Simulation summary

transition-state theory on r2SCAN-D4//PBE0-D3(BJ) run on gas-phase reaction As(NEt2)3 → As(NHEt)(NEt2)2 + C2H4 (remark: not checked against measurements) finished: lg(k∞/s⁻¹) at T = 200 °C = -14.7, lg(k∞/s⁻¹) at T = 300 °C = -9.8, lg(k∞/s⁻¹) at T = 400 °C = -6.3